Computed values

Crystal, System, Functional, Remark, Thermochemical onset at 0 K [eV]
gas-phase dissociative electron attachment e⁻ + Co(OMe) → Co + OCH3⁻, -, PBE0-D3(BJ)//ωB97X-D3(BJ), not checked against measurements; a ground state's spin is unsure, 1.41
dissociative attachment process e + BO₂ → O + BO⁻ in the gas phase, -, PBE0-D3(BJ)//ωB97X-D3(BJ), not checked against measurements, 3.25
the gas-phase ion-pair formation e⁻ + Mo(MeCp)2 → Mo(MeCp)⁺ + MeCp⁻ + e⁻, -, PBE0-D3(BJ)//ωB97X-D3(BJ), not checked against measurements, 9.39
gas-phase dissociative electron attachment e⁻ + NbMe4 → NbMe3 + CH3⁻, -, CCSD(T)//ωB97X-D3(BJ), not checked against measurements, 2.83
dipolar dissociation (DD) channel e⁻ + ClNO → Cl⁻ + [NO]⁺ + e⁻ (gas phase), -, r2SCAN-D4//ωB97X-D3(BJ), not checked against measurements, 7.92
gas-phase ion-pair formation e⁻ + PH2(NHMe) → PH(NHMe)⁺ + H⁻ + e⁻, -, B2GP-PLYP-D3(BJ)//ωB97X-D3(BJ), not checked against measurements, 9.53
the gas-phase dissociative electron attachment e⁻ + Rh(iPr-amd)(CO)2 → Rh(CO)2⁻ + iPr-amd, "iPr-amd: N,N'-diisopropylacetamidinato", ωB97M-V//ωB97X-D3(BJ), not checked against measurements, 2.13
dissociative attachment process e + TiCl₃I → I + TiCl₃⁻ in the gas phase, -, r2SCAN-D4//ωB97X-D3(BJ), not checked against measurements, 0.85
capture of a free electron by vapor-phase Mo(CO)₅(N₂) with dissociation to Mo(CO)₅⁻ + N₂, -, ωB97M-V//ωB97X-D3(BJ), not checked against measurements, -1.00
gas-phase ion-pair formation e⁻ + Mo(O)EtCl → MoOCl⁻ + C2H5⁺ + e⁻, -, CCSD(T)//ωB97X-D3(BJ), not checked against measurements; some of this molecule's thresholds have a large triples correction; a ground state's spin is unsure, 9.28
dipolar dissociation (DD) channel e⁻ + MoF₂Cl₃ → F⁻ + [MoFCl₃]⁺ + e⁻ (gas phase), -, r2SCAN-D4//ωB97X-D3(BJ), not checked against measurements, 9.27
dissociative attachment process e + RhCl(CO)₃ → Cl⁻ + Rh(CO)₃ in the gas phase, -, B2GP-PLYP-D3(BJ)//ωB97X-D3(BJ), not checked against measurements, 0.08
reaction BCl(OH)(g) + e⁻ → BCl⁺(g) + OH⁻(g) + e⁻, -, CCSD(T)//ωB97X-D3(BJ), not checked against measurements, 12.69
dissociative attachment process e + GaCl(OH)₂ → Cl + Ga(OH)₂⁻ in the gas phase, -, r2SCAN-D4//ωB97X-D3(BJ), not checked against measurements, 2.27
H⁺ fragment ion production via e⁻ + P(O)H₂ → P(O)H + H⁺ + 2e⁻ in the gas phase, -, ωB97M-V//ωB97X-D3(BJ), not checked against measurements, 15.44
gas-phase dissociative ionization e⁻ + Hf(CH2tBu)Cl3 → HfCl3 + CH2tBu⁺ (rearranged) + 2 e⁻, -, B2GP-PLYP-D3(BJ)//ωB97X-D3(BJ), not checked against measurements, 9.77
the gas-phase ion-pair formation e⁻ + Mg(OH)(OEt) → Mg(OEt)⁺ + OH⁻ + e⁻, -, B2GP-PLYP-D3(BJ)//ωB97X-D3(BJ), not checked against measurements, 10.17
the gas-phase dissociative electron attachment e⁻ + MoCl3(OiPr) → MoCl2(OiPr)⁻ + Cl, -, r2SCAN-D4//ωB97X-D3(BJ), not checked against measurements, 2.06
gas-phase dissociative electron attachment e⁻ + SiMe2Cl2 → SiMe2Cl + Cl⁻, -, ωB97M-V//ωB97X-D3(BJ), not checked against measurements, 1.44
Rh(CO)₂⁺ + NO + 2e⁻ channel in electron ionization of gas-phase Rh(CO)₂(NO), -, CCSD(T)//ωB97X-D3(BJ), not checked against measurements; a large triples correction; a ground state's spin is unsure, 9.88
the gas-phase dissociative electron attachment e⁻ + IrCp(chd) → Ir(chd)⁻ + Cp, "chd: 1,3-cyclohexadiene", B2GP-PLYP-D3(BJ)//ωB97X-D3(BJ), not checked against measurements, 5.06
"dissociative electron ionisation of an isolated SrBr molecule (products: Sr, Br⁺, 2 e⁻)", -, B2GP-PLYP-D3(BJ)//ωB97X-D3(BJ), not checked against measurements, 15.40
the gas-phase dissociative ionization e⁻ + YF3 → YF2⁺ + F + 2 e⁻, -, ωB97M-V//ωB97X-D3(BJ), not checked against measurements, 13.12
O⁺ fragment ion production via e⁻ + RuOF₃ → RuF₃ + O⁺ + 2e⁻ in the gas phase, -, PBE0-D3(BJ)//ωB97X-D3(BJ), not checked against measurements, 17.65
gas-phase dissociative ionization e⁻ + SiH(OEt)2 → Si(OEt)2⁺ + H + 2 e⁻, -, CCSD(T)//ωB97X-D3(BJ), not checked against measurements, 10.08
gas-phase dissociative ionization e⁻ + CH2FCHF → CHF=CHF + H⁺ + 2 e⁻, "parent molecule: 1,2-difluoroethyl radical", CCSD(T)//ωB97X-D3(BJ), not checked against measurements, 15.19
gas-phase dissociative electron attachment e⁻ + AsMe2(SMe) → AsMe(SMe)⁻ + CH3, -, PBE0-D3(BJ)//ωB97X-D3(BJ), not checked against measurements, 1.45
the gas-phase dissociative electron attachment e⁻ + ZrCl2(OtBu) → ZrCl(OtBu)⁻ + Cl, -, r2SCAN-D4//ωB97X-D3(BJ), not checked against measurements, 4.61
gas-phase dipolar dissociation e⁻ + Au(NH₃) → NH₃⁺ + Au⁻ + e⁻, -, B2GP-PLYP-D3(BJ)//ωB97X-D3(BJ), not checked against measurements, 8.43
dissociative attachment process e + HOBr → Br⁻ + OH in the gas phase, -, ωB97M-V//ωB97X-D3(BJ), not checked against measurements, -1.20
gas-phase dissociative ionization e⁻ + MoCpH(CO)2 → MoCp(CO)2 + H⁺ + 2 e⁻, -, ωB97M-V//ωB97X-D3(BJ), not checked against measurements; a ground state's spin is unsure, 16.18
I⁺ fragment ion production via e⁻ + SnBrI₂ → SnBrI + I⁺ + 2e⁻ in the gas phase, -, CCSD(T)//ωB97X-D3(BJ), not checked against measurements, 11.13